Slip by 1/2[1-11] on (110) in cubic AlIr (space group Pm-3m, No. 221) was studied in r²SCAN (remark: not checked against measurements), where its ideal shear strength (atoms relaxed only normal to the slip plane) equals 11.40 GPa and its generalised stacking fault energy at complete slip, with relaxation restricted to the normal direction equals 1445 mJ/m².
Slip by [110] on (001) in cubic cobalt monosilicide (space group P2₁3, No. 198) (interplanar spacing 1.28 Å at the slip plane) was studied in r²SCAN (remark: not checked against measurements; this method probably overstates the magnetism), where its ideal shear strength (atoms relaxed only normal to the slip plane) equals 28.15 GPa.
Within r²SCAN, slip by 1/2[1-11] on (110) in cubic rhodium aluminide (space group Pm-3m, No. 221) (remark: not checked against measurements) is found to have an ideal shear strength (atoms relaxed only normal to the slip plane) of 12.98 GPa and a generalised stacking fault energy at complete slip, with relaxation restricted to the normal direction of 1314 mJ/m².
Within r²SCAN, slip by 1/2[11-1] on (112) in cubic vanadium metal (space group Im-3m, No. 229) (remark: not checked against measurements) is found to have an ideal shear strength (atoms relaxed only normal to the slip plane) of 10.91 GPa.
Within r²SCAN, slip by 1/2[1-10] on (111) in tetragonal titanium monoaluminide (space group P4/mmm, No. 123) (remark: not checked against measurements) is found to have an ideal shear strength (atoms relaxed only normal to the slip plane) of 11.86 GPa.
Within r²SCAN, slip by 1/6[11-2] on (111) in Pt3Ti (space group Pm-3m) (between atomic planes 2.26 Å apart) (remark: not checked against measurements; this method probably overstates the magnetism) is found to have an ideal shear strength (atoms relaxed only normal to the slip plane) of 7.39 GPa and a generalised stacking fault energy at complete slip, with relaxation restricted to the normal direction of 610 mJ/m².